1. Ir3Zn(11-20) surface (No. 187), 8.2 Å film: MVS mean density of states in a window of roughly ±0.2 eV centred on EF 0.831 states/eV per atom